DFT results

single H2 molecule on a suspended graphene membrane with one hydrogen-passivated pore (ten atoms of two fused rings removed, 8 edge sites, one H per site)
functional: transition-state theory on RPBE-D3(0) on r2SCAN+rVV10 geometries
remark: not checked against measurements; rough, by a factor of ten or more; no tunnelling
decadic logarithm of the sheet penetration rate (s⁻¹ per opening, from free gas at 1 bar, 25 °C): 8.5
decadic logarithm of the sheet penetration rate (s⁻¹ per opening, from free gas at 1 bar, 400 °C): 8.2

one Br atom on free-standing graphene with a divacancy
functional: transition-state theory on HSE06-D3(BJ) on r2SCAN+rVV10 geometries
remark: not checked against measurements; bonds of the sheet break open; the atom probably desorbs more easily than it passes; rough, by a factor of ten or more; no tunnelling
log10 of the rate constant in s⁻¹ for crossing the barrier through the sheet from the landing site at 25 °C: -17.8
log10 of the rate constant in s⁻¹ for crossing the barrier through the sheet from the landing site at 400 °C: -1.4